DFT results

Q: What does vdW-DF2 give for HCOOH on clean TiN(100) (associative (non-dissociative) adsorption at 0.86 nm⁻²) (remark: the program warned about an electronic state; at best metastable, as a reacted form is lower in r2SCAN+rVV10)?
A: The shortest bond from adsorbate O to surface Ti is 2.26 Å.

Task: estimate the ωB97M-V//ωB97X-D3(BJ) result for gaseous BH3(PH3) (name: trihydrido(phosphine)boron) (remark: not checked against measurements; the ion is at best metastable; a dipole-bound anion wouldn't show in this basis).
Answer: AEA (anion consists of loosely bound fragments) -0.23 eV